At the HSE06@PBE level, a 2D sheet of ordered GeS0.5Se0.5 (+2.4% in-plane biaxial strain) shows an ionization potential of 5.23 eV.

At the PBEsol level, a 2D sheet of hafnium zirconium selenide (Hf2ZrSe6) shows an ionization potential of 5.48 eV.

At the LDA level, a 2D sheet of zirconium tin sulfide (ZrSn2S6) (with the lattice vectors of TiSn2S6) shows an ionization potential of 6.53 eV.

According to HSE06@PBE, a 2D sheet of indium monosulfide (InS) (+3% in-plane biaxial strain) has an ionization potential of 6.71 eV.

At the PBE level, a 2D sheet of SnScSbS4 (remark: doubtful) shows an ionization potential of 5.36 eV.

According to PBE0, a 2D sheet of lead(II) oxide (PbO) (+1.5% in-plane biaxial strain) has an ionization potential of 5.42 eV.

At the r2SCAN+rVV10 level, a sheet of MoSe2 (+1% biaxial strain in its plane) shows an ionization potential of 5.59 eV.

At the PBE level, a 2D sheet of antimony trisulfide (Sb2S3) (-1% in-plane biaxial strain) shows an ionization potential of 6.10 eV.